DFT results

Calculations on Nb3TiC2N2 [Pmm2] with HSE06 yield a N(E) within ~0.2 eV of EF of 0.311 states/eV per atom. Calculations on NaInSi [No. 129] (in the unit cell of NaAlSi) with GGA-PBEsol yield a N(E) within ~0.2 eV of EF of 0.232 states/eV per atom. Calculations on ScAuGaAl4 [No. 123] with revTPSS yield a N(E) within ~0.2 eV of EF of 0.387 states/eV per atom. Calculations on Y2Fe2CSi2 [No. 12] (4.5 GPa) with LDA yield a N(E) within ~0.2 eV of EF of 0.459 states/eV per atom. Calculations on BaCu [No. 63] with WC yield a N(E) within ~0.2 eV of EF of 0.680 states/eV per atom and a mean Fermi speed of 4.182 10⁵ m/s. With mBEEF, we obtain for WRuIrCu [No. 47] a N(E) within ~0.2 eV of EF of 0.529 states/eV per atom and a mean Fermi speed of 3.727 10⁵ m/s. Calculations on V2GaN [No. 166] with GGA-PBEsol yield a N(E) within ~0.2 eV of EF of 0.957 states/eV per atom, a mean Fermi speed of 3.109 10⁵ m/s, a direction-averaged ωp of 5.125 eV, an intraband plasma energy for polarisation parallel to the basal plane of 5.032 eV, a bare c-axis plasma frequency ωp,c of 5.308 eV and a directionally averaged resistivity–mean free path product of 7.229 10⁻¹⁶ Ω m². With HISS, we obtain for La2PtPb3 [No. 44] a N(E) within ~0.2 eV of EF of 0.455 states/eV per atom. With vdW-DF-cx, we obtain for Al3N2P [No. 119] (in the unit cell of Ga3N2P) a N(E) within ~0.2 eV of EF of 0.045 states/eV per atom. Calculations on Ag2La2ON3 [Pm] with LDA+U yield a N(E) within ~0.2 eV of EF of 0.519 states/eV per atom. With GGA-PBEsol, we obtain for LaZnAs [No. 194] a N(E) within ~0.2 eV of EF of 0.313 states/eV per atom, a modulus of rigidity (Hill average) of 42.76 GPa, an E_Hill of 108.6 GPa, a second-order elastic constant C11 of 128.8 GPa, a second-order elastic constant C12 of 65.32 GPa and a second-order elastic constant C13 of 53.24 GPa. With HSE06, we obtain for Mg2RuCd [No. 44] (in the unit cell of Mg2RuIn) a N(E) within ~0.2 eV of EF of 0.425 states/eV per atom and a mean Fermi speed of 5.896 10⁵ m/s. Calculations on Ni6Ge2Si [P-62m] with optPBE-vdW (remark: doubtful: it relaxed to a cell whose proportions differ from the given one's by over 8%) yield a N(E) within ~0.2 eV of EF of 0.323 states/eV per atom. Calculations on YGa2 [No. 63] with BEEF-vdW yield a N(E) within ~0.2 eV of EF of 0.518 states/eV per atom. Calculations on hcp Ti (-1.2% (10-10) biaxial strain) with GGA-PBEsol yield a N(E) within ~0.2 eV of EF of 1.139 states/eV per atom, a mean Fermi speed of 2.684 10⁵ m/s, an energy relative to the unstrained structure of 3.245 meV per atom and a direction-averaged in-plane stress σip (positive for tension) of -2.313 GPa. Calculations on TaSe2 [No. 166] (+2% (0001) biaxial strain) with LDA yield a N(E) within ~0.2 eV of EF of 0.623 states/eV per atom and a mean Fermi speed of 4.384 10⁵ m/s.